Experiment gives Sn (I41/amd) a mean surface energy of 0.673 J/m² (at melting point, in vacuum, zero creep). When the (0 0 1) bct tin surface [I4/mmm] (slab thickness = 11.8 Å) is calculated with WC (remark: doubtful: it includes the strain energy of another functional's geometry), the surface energy γ is 0.5 J m-2. When a nanosheet of Sb$_2$SeTe$_2$ [C2/m] (1 ML) is calculated with r2SCAN+D3(BJ), the ionisation energy is 5.2 eV. When CdBa$_2$ [I4/mmm] is calculated with r2SCAN, the average DOS within approximately ±0.4 eV of the Fermi level is 0.959 states/eV per atom. When the neutral $\mathrm{V_{Al}}$ defect (site 4 of 5) in Al$_7$CuNiPt$_3$ [Amm2] (24-atom supercell, referenced to the pure elements) is calculated with r2SCAN+rVV10 (remark: doubtful: it includes the strain energy of another functional's geometry), the ΔE$_f$ is 2.7 eV. We ran PBEsol on a neutral Li interstitial in SrBiO3 [R3] (30-atom cell, from the pure elements) and found that its ΔE$_f$ is -1.3 eV. We ran PET-OMAD-S (machine-learned potential) on Bi$_4$Mg$_4$CaBa [Cmmm] and found that its cell volume per atom is 30 Å3/atom. When the (001) surface of YPdGa [Pnma] (3.8 Å film) is calculated with PET-MAD-S 1.6 (machine-learned potential), the surface energy γ is 1.4 J m-2. We ran PBEsol on the (0 1 0) NbScP surface [Pnma] (slab thickness = 10.6 Å) and found that its average DOS within approximately ±0.2 eV of the Fermi level is 0.735 states/eV per atom. When the (11-20) surface of MnFe2Ni [P-6m2] (7.3 Å film) is calculated with PBEsol (remark: doubtful), the average nearest-neighbor distance is 2.359 Å, the extent of the slab's atomic coordinates along the surface normal is 6.110 Å and the smallest interatomic separation is 2.324 Å. In the lab, Zn2SnO4 (Fd-3m) shows an electron affinity of 4.33 eV. When the (1 1 0) zinc orthostannate surface [Cmmm] (slab thickness = 4.8 Å) is calculated with PBEsol, the EA is 4.6 eV. We ran HISS on the (11-20) surface of HfV3In2C2 [P3m1] (4.6 Å film) (remark: doubtful: it includes the strain energy of another functional's geometry) and found that its surface energy γ is 2.0 J m-2. We ran r2SCAN on the $\mathrm{Nb_{Ti}}$ defect (14-fold site) in ZnCo$_4$Ti$_3$ [R$\bar{3}$m] (sublattice concentration 1/12) and found that its average DOS within approximately ±0.4 eV of the Fermi level is 0.410 states/eV per atom, its DOS spin polarization near E$_F$ is 63.42 %, its total spin moment m$_s$ of the cell is 9.044 μB and its maximum atom-resolved spin moment is 1.205 μB. We ran SevenNet-0 (machine-learned potential) on P substituting for As in Y2ScAs2 [P4/mbm] (1 in 12) and found that its ΔE$_{sub}$ is -0.2 eV. We ran PBEsol on the (1 1 0) ZnHgS$_2$ surface [Pmn2$_1$] (slab thickness = 10.6 Å) and found that its EA is 4.9 eV. We ran EAM (force field) on the (1 0 0) AgTi$_3$ surface [P4/nmm] (slab thickness = 4.3 Å) (remark: doubtful: the cell's symmetry or starting geometry may have kept it from a lower structure) and found that its surface energy γ is 1.4 J m-2. We ran PBEsol on the $\mathrm{Sn_{P}}$ defect (next to 1 Al and 3 In) in AlIn$_3$P$_2$Sb$_2$ [Pm] (sublattice concentration 1/8) and found that its ΔE$_{sub}$ is 1.3 eV.